Simulation summary

Si0.5Ge0.5(100)-(2×1) with one H on each dimer atom, then O added at 3.3 per nm², recoil ejection of SiH from the surface, one trajectory at 0 K in a 1.22 nm² cell, SiH recoiling as a unit along the outward normal with 15.58 eV, having 1 Si-Ge and 2 Si-O bonds to the surface and its Si 1.36 Å under the highest atom
functional: r2SCAN molecular dynamics
kinetic energy of SiH along the surface normal at t = 66.25 fs: 1.07 eV
kinetic energy of SiH along the surface normal at t = 86.55 fs: 0.74 eV